Computed values

When AsLuSb [C2] (ε_[010] = +3%, uniaxial) is calculated with PBEsol, the DOS within ~0.4 eV of EF is 0.307 states/eV per atom, the strain energy is 7.414 meV per atom and the longitudinal stress in uniaxial tension (+) or compression (−) is 3.610 GPa. When C2TaV [P-6] is calculated with PBEsol (remark: doubtful: the average over energy may be far from the value at the Fermi level itself, and can even change the other way), the DOS within ~0.4 eV of EF is 0.489 states/eV per atom.